formula, system, functional, remark, result
"Ru(0001)-p(2×2)-O (θ = 1/4, hcp sites)", "C atom (bonded to O and 3 C) of intact adsorbed tBuOH, at a coverage of 0.99/nm²", r2SCAN ΔSCF on r2SCAN+rVV10 geometries, not checked against measurements, "initial-state part of the C 1s shift (relative to C bonded to O and 3 C in gaseous tBuOH, after adding the adsorbate-free surface's work function) 1.49 eV"
(110) surface of molybdenum with a 2×1 superstructure of oxygen in threefold hollows at half-monolayer coverage, "C atom (in C6H6, which has no bond to the surface; bonded to H and 2 C; one of 6 alike) of reacted (benzene)(1,3-cyclohexadiene)ruthenium (split into C6H8Ru (on Mo and O) and C6H6 (with no bond to the surface)), at a coverage of 0.89/nm²", r2SCAN ΔSCF on r2SCAN+rVV10 geometries, not checked against measurements; other products may be lower, "initial-state part of the C 1s shift (relative to C bonded to H, 2 C and Ru in gaseous Ru(C6H6)(chd), 1.41, 1.42 and 2.21 Å from its heavy neighbours, after adding the adsorbate-free surface's work function) 0.52 eV"
NH-terminated TiN(111) (1 ML of NH on the sites of the next N layer), "C atom (in C6H18HfN3; bonded to 3 H and N; one of 6 alike) of the adsorbed product of the step N-H* + Hf(NMe2)4 → N-Hf(NMe2)3* + HNMe2, at a coverage of 1.08/nm²", r2SCAN ΔSCF on r2SCAN+rVV10 geometries, not checked against measurements; an idealized termination; the product may have lower forms, "initial-state C 1s binding-energy shift vs. C bound to 3 H and N in gas-phase TDMAH, after adding the adsorbate-free substrate's work function -1.17 eV"
monoclinic zirconia, "C incorporated on the O sublattice complexed with H at an interstitial site (C_O–H_i), charge +1, on the O site with 3 Zr at 2.05 to 2.16 Å, atom: C with 1 H at 1.09 Å, 1 O at 1.50 Å and 3 Zr at 2.20 to 2.83 Å, part of the defect", r2SCAN ΔSCF, such values missed their lab check, C 1s initial-state CLS vs. C_i (q = +4) -7.50 eV